LAK run on CdTiP2 (space group No. 160) finished: calculated electronic band gap = 0.41 eV